First-principles data

* ilmenite-type zinc tin trioxide, Cd incorporated on the Sn sublattice (Cd_Sn), 7.14% Cd doping: GW (G0W0 from r2SCAN) theoretical HOMO-LUMO energy gap ΔE_HL 1.663 eV
* beta-ferrous sulphate, neutral H in an interstitial position (H_i), calculated in a cell of 48 atoms: HSE06 theoretical HOMO-LUMO energy gap ΔE_HL 0.132 eV, total spin moment m_s of the cell 31 Bohr magnetons, maximum atom-resolved spin moment 3.572 Bohr magnetons